Within r²SCAN with spin–orbit coupling, electrons as charge carriers in Pb$_3$TiO$_5$ (P2$_1$, #4) is found to have a 900 K Seebeck coefficient when doped to 1e+18 carriers per cubic centimeter of -730 uV/K, a 900 K Seebeck coefficient when doped to 1e+19 carriers per cubic centimeter of -531 uV/K, a 900 K Seebeck coefficient when doped to 1e+20 carriers per cubic centimeter of -334 uV/K and a 900 K Seebeck coefficient when doped to 1e+21 carriers per cubic centimeter of -140 uV/K.